DFT-LDA predicts that monolayer Al$_2$S$_2$Se in the α-In$_2$Se$_3$ structure with atomic sequence S–Al–Se–Al–S from bottom to top (in a form that is polar, but stacked as AbBaC, on the polar form's lattice) (remark: not checked against measurements) has a relative energy with respect to the polar structure of -9.33 meV per 5-atom cell.
DFT (r2SCAN) predicts that AlGaSe$_3$ quintuple layer of α-In$_2$Se$_3$ type (Se-Ga-Se-Al-Se from the top) (AbCaB phase, octahedral–octahedral, middle anion central, independently optimized lattice, zero at the polar form with the fourfold cation beneath) (remark: not checked against measurements) has a relative energy with respect to the polar structure of 205.39 meV per 5-atom cell.
DFT-LDA predicts that AlInS$_3$ quintuple layer of α-In$_2$Se$_3$ type (S-In-S-Al-S from the top) (relative to the polar form with its fourfold metal at the bottom, AbCaB form (both metals sixfold, middle anion centred), on the polar lattice) (remark: not checked against measurements) has a relative energy with respect to the polar structure of 148.32 meV per 5-atom cell.
r2SCAN+rVV10 predicts that an α-In$_2$Se$_3$-type monolayer of AlGaSe$_2$Te with Se-Al-Te-Ga-Se stacking from the bottom (the polar form is the one with its fourfold metal below, in a form with sixfold metals and the middle anion off-centre, on the polar form's lattice) (remark: not checked against measurements; rough, as the gap is nearly or fully closed; the gap closes away from the polar form, so it's sensitive to the k-mesh; the polar form is unstable) has a relative energy with respect to the polar structure of -113.46 meV per 5-atom cell.
DFT (PBEsol) gives an α-In2Se3-type monolayer of Ga2Se2Te (Se-Ga-Te-Ga-Se from the bottom) (in a form with sixfold metals and the middle anion centred (AbCaB), on the polar form's lattice) (remark: not checked against measurements; rough, as the gap is nearly or fully closed; the gap closes away from the polar form, so it's sensitive to the k-mesh; the polar form is unstable) a relative energy with respect to the polar structure of 58.67 meV per 5-atom cell.
DFT (PBEsol) predicts that an α-In2Se3-type monolayer of AlInSe3 (Se-Al-Se-In-Se from the bottom) (the polar form is the one with its fourfold metal below, in a form with sixfold metals and the middle anion off-centre, on the polar form's lattice) (remark: not checked against measurements) has a relative energy with respect to the polar structure of 42.57 meV per 5-atom cell.
DFT (r2SCAN) gives monolayer Ga$_2$S$_2$Se in the α-In$_2$Se$_3$ structure with atomic sequence S–Ga–Se–Ga–S from bottom to top (in a form with sixfold metals and the middle anion centred (AbCaB), on its own relaxed lattice) (remark: not checked against measurements) a relative energy with respect to the polar structure of 329.10 meV per 5-atom cell.
DFT (PBEsol) predicts that an α-In2Se3-type monolayer of In2S2Se (S-In-S-In-Se from the bottom) (the polar form is the one with its fourfold metal below, in a form that is polar, but stacked as AbBaC, on its own relaxed lattice) (remark: not checked against measurements) has a relative energy with respect to the polar structure of 6.71 meV per 5-atom cell.
DFT (PBEsol) gives In$_2$SSe$_2$ monolayer, α-In$_2$Se$_3$ structure, sulfur-indium-selenium-indium-selenium from the bottom (energy zero: polar form, fourfold metal down, structure: polarization reversed, lattice relaxed for this structure) (remark: not checked against measurements) a relative energy with respect to the polar structure of 8.24 meV per 5-atom cell.
DFT (PBEsol) gives an α-In2Se3-type monolayer of Ga2SeTe2 (Te-Ga-Se-Ga-Te from the bottom) (in a form with both metals fourfold, on the polar form's lattice) (remark: not checked against measurements; the gap closes away from the polar form, so it's sensitive to the k-mesh) a relative energy with respect to the polar structure of -22.47 meV per 5-atom cell.
DFT (PBEsol) predicts that an α-In$_2$Se$_3$-type monolayer of GaInS$_2$Se with S-Ga-Se-In-S stacking from the bottom (reversed form, fourfold metal above, in the cell of the polar form with fourfold metal below) (remark: not checked against measurements) has a relative energy with respect to the polar structure of 310.80 meV per 5-atom cell and an electrostatic potential jump across the slab, top minus bottom vacuum of 1.160 V.
DFT (PBEsol) predicts that an α-In2Se3-type monolayer of Ga2Se3 (at +4% biaxial strain, in a form with both metals fourfold, on the polar form's lattice) (remark: not checked against measurements) has a relative energy with respect to the polar structure of 20.81 meV per 5-atom cell.
DFT-LDA gives monolayer In$_2$Se$_2$Te in the α-In$_2$Se$_3$ structure with atomic sequence Se–In–Te–In–Se from bottom to top (in a form with sixfold metals and the middle anion off-centre, on its own relaxed lattice) (remark: not checked against measurements; rough, as the gap is nearly or fully closed; the gap closes away from the polar form, so it's sensitive to the k-mesh) a relative energy with respect to the polar structure of -108.67 meV per 5-atom cell.
r2SCAN+rVV10 gives an α-In$_2$Se$_3$-type monolayer of GaInSSe$_2$ with Se-Ga-S-In-Se stacking from the bottom (relative to the fourfold-metal-below polar form and on its lattice, a polar AbBaC stacking) (remark: not checked against measurements) a relative energy with respect to the polar structure of 9.56 meV per 5-atom cell.
r2SCAN+rVV10 predicts that monolayer Al$_2$SSe$_2$ in the α-In$_2$Se$_3$ structure with atomic sequence Se–Al–S–Al–Se from bottom to top (in a form that is polar, but stacked as AbBaC, on its own relaxed lattice) (remark: not checked against measurements) has a relative energy with respect to the polar structure of 7.78 meV per 5-atom cell.